Simulation summary

compound  system  theory  remark  result
sliding parallel WSi2N4 bilayer, from AbBcBbA BcCaCcB to AbBcBbA CaAbAaC stacking  at -4% biaxial strain, sites lettered from the bottom, anions in capitals  rev-vdW-DF2  not checked against measurements  lattice constant (fixed at the monolayer value under this strain) 2.793 Å; change in the electrostatic potential offset (upper vacuum plateau minus lower) -174.9 mV; switchable P_2D (half the absolute change in vertical dipole per area) 0.774 pC/m; maximum shear stress along the interlayer sliding path 388 MPa; single-layer 2D elastic constant C11 703.6 N/m; single-layer 2D elastic constant C12 234.7 N/m
MoSSe homobilayer with atomic sequence Se-Mo-S-S-Mo-Se from the bottom, on the sliding pathway from AbA BcB to AbA CaC  at -2% biaxial strain, sites lettered from the bottom, anions in capitals  DFT-LDA  not checked against measurements  lattice constant (fixed at the monolayer value under this strain) 3.118 Å; change in the electrostatic potential offset (upper vacuum plateau minus lower) 186.4 mV; switchable P_2D (half the absolute change in vertical dipole per area) 0.825 pC/m; energy barrier to lateral sliding of the layers 19.72 meV per unit cell; E_barrier/A for interlayer sliding 2.343 meV Å⁻²; maximum shear stress along the interlayer sliding path 668 MPa
an antiparallel bilayer of GaSe-type InS on ZrSe2 sliding from AbC AccA to AbC BaaB stacking  sites lettered from the bottom, anions in capitals, strained to a common lattice  rev-vdW-DF2  not checked against measurements  lattice constant a 3.823 Å; change in the electrostatic potential offset (upper vacuum plateau minus lower) -59.1 mV; switchable P_2D (half the absolute change in vertical dipole per area) 0.262 pC/m
a bilayer of GaSe-type Ga2SSe (S-Ga-Ga-Se from the bottom) on GaSe sliding from AbbA BaaB to AbbA CbbC stacking  sites lettered from the bottom, anions in capitals, strained to a common lattice  r2SCAN+rVV10  not checked against measurements  lattice constant a 3.706 Å; in-plane strain εxx = εyy of the GaSe layer -1.19 %; biaxial strain of the GaSe-type Ga2SSe (S-Ga-Ga-Se from the bottom) layer 1.15 %; magnitude of the electrostatic potential step across a lone GaSe-type Ga2SSe layer on this lattice 0.219 V; change in the electrostatic potential offset (upper vacuum plateau minus lower) 6.5 mV; switchable P_2D (half the absolute change in vertical dipole per area) 0.029 pC/m
bilayer of MoSiGeN4 (N-Ge-N-Mo-N-Si-N from the bottom) on MoSiGeN4 (N-Si-N-Mo-N-Ge-N from the bottom) sliding from AbBcBbA BaAcAaB to AbBcBbA CbBaBbC stacking  sites lettered from the bottom, anions in capitals  r2SCAN+rVV10  not checked against measurements  a (fixed at the monolayer value) 2.942 Å; absolute value of the vacuum potential step across an isolated MoSiGeN4 layer held at this lattice 0.527 V; interlayer binding energy (in AbBcBbA BaAcAaB stacking) 29.32 meV/Å²; sliding barrier (out of AbBcBbA BaAcAaB stacking) 39.62 meV per unit cell; sliding barrier per area (out of AbBcBbA BaAcAaB stacking) 5.285 meV/Å²; sliding barrier (out of AbBcBbA CbBaBbC stacking) 2.25 meV per unit cell
α-In2Se3-type monolayer In2S2Se (S-In-S-In-Se, bottom to top)  relaxed from a polar start, fourfold metal below and sixfold above  DFT-LDA  not checked against measurements; another form is lower than the polar one  lattice constant a 3.883 Å; vertical distance between the topmost and bottommost atoms 6.41 Å; middle anion height relative to the mean metal height, up positive 0.406 Å; out-of-plane 2D polarization (positive upward) -11.54 pC/m; out-of-plane electrostatic potential difference Δφ, vacuum above minus below -1.303 V